DFT results

Ca2 N2 Rh1 in #139
functional: r²SCAN-L
average DOS within approximately ±0.2 eV of the Fermi level: 0.724 states/eV per atom

Al2 B1 Os2 Y1 in #123
functional: DFT (PBEsol)
average DOS within approximately ±0.2 eV of the Fermi level: 0.381 states/eV per atom
shear modulus (VRH average): 103.1 GPa
VRH Young's modulus: 257.8 GPa
single-crystal elastic constant C11: 422.8 GPa
single-crystal elastic constant C12: 94.85 GPa
single-crystal elastic constant C13: 65.87 GPa